RPBE on r2SCAN geometries predicts that K substituted at the Ta position in non-crystalline Ta50N32O18 (averaged over sites) (remark: not checked against measurements; a learned potential made the glass; only 1 site gave a value; sites were chosen for an easy hop of the host's atom) has a barrier to hop into a neighbouring Ta vacancy of 0.08 eV. RPBE on r2SCAN geometries predicts that P substituted at the Ta position in non-crystalline Ir45Ta55 (averaged over sites) (remark: not checked against measurements; a learned potential made the glass; some hops end in hardly any well; only 2 sites gave a value; sites were chosen for an easy hop of the host's atom) has a barrier to hop into a neighbouring Ta vacancy of 0.65 eV.